Computed values

[MS-PBEl] Cr3Ga (#223): DOS within ~0.2 eV of E_F = 0.699 states/eV per atom
[optB88-vdW] Hf2ZrSn2Te10 (#164): computed band gap = 0.00 eV
[PBEsol+DMFT] Sc2FeCo3 (R-3m), +1.6% biaxial strain in the (0001) plane: long-time d-shell moment in the paramagnet (maximum over sites) = 1.373 Bohr magnetons, max. d-shell μ_inst = 2.133 Bohr magnetons, quasiparticle mass renormalisation = 2.356
[HSE12] TiTa2Al2 (#127): DOS within ~0.2 eV of E_F = 0.382 states/eV per atom
[vdW-DF-C09] OsS2Cl12 (#12): computed band gap = 0.00 eV
[PBEsol] Pb3Hg3S2Se4 (P-3m1): wavenumber of the lowest-lying optical phonon at the Brillouin zone centre (negative if imaginary) = -32.67 cm-1
[r2SCAN] Hf3ZrPd4Ge4 (#6): a-axis length = 6.665 Å, b lattice parameter = 3.939 Å, c lattice constant = 7.704 Å, crystal density = 11.03 g/cm3, ⟨d_NN⟩ = 2.607 Å, β (conventional cell) = 90.04 deg
[PBEsol] Hg3SeTe2 (#8), Cm-ordered: V/N = 32.7 Å³ per atom
[PBEsol] Cu7Cd (Fm-3m), +0.75% uniaxial strain along [001]: DOS within ~0.2 eV of E_F = 0.313 states/eV per atom, E_strain = 0.132 meV/atom, tension-positive uniaxial stress = 0.507 GPa
[r2SCAN] Ca2Zn4S5Te (P3): V/N = 24.4 Å³ per atom
[r2SCAN-L] Pd2Ge (#189), keeping the Ni2Ge lattice: DOS within ~0.2 eV of E_F = 0.194 states/eV per atom
[HSE06] Zn2HgS2Te (I-4m2): V/N = 24.8 Å³ per atom
[MGGAC] thortveitite (Sc2Si2O7) (C2/m), at 3 GPa: electron effective mass m* = 1.87 m_0
[mBEEF] Mn6CoAl (#123) (remark: doubtful): net magnetization = 1.13 μ_B/atom
[r2SCAN+D4+SOC] C6H6N2O2Te (#2), pressurized to 1.5 GPa (remark: doubtful): directional harmonic mean hole mass ⟨1/m_h*⟩⁻¹ = 1.913 m_0
[rVV10] fcc argon (remark: doubtful): directional harmonic mean hole mass ⟨1/m_h*⟩⁻¹ = 2.239 m_0
[N12] Hf3Zr3N2 (R32), at 3 GPa: DOS within ~0.2 eV of E_F = 0.748 states/eV per atom
[HSE06] cadmium niobate (Cd2Nb2O7) (#12): computed band gap = 4.90 eV
[PBEsol] V6AlGa (#115), biaxially strained by -0.5% in the (001) plane: ε_zz (z normal to the (001) plane) = 0.805 %
[r2SCAN+SOC] CuIn2BiSe2 (#119): heat of formation = -0.32 eV/atom
[r2SCAN] Ti3Ru (#225): heat of formation = -0.37 eV/atom
[SOGGA11] Sc2TiO5 (#63), biaxially strained by +0.8% in the (001) plane: computed band gap = 3.29 eV
[HSE06] Ba3SrPd4Te4 (#5), +1.5% (010) biaxial strain, out-of-plane dimension fixed: computed band gap = 0.77 eV
[PBEsol] Cr7Ge (I4/mmm) (remark: doubtful): net magnetization = 0.19 μ_B/atom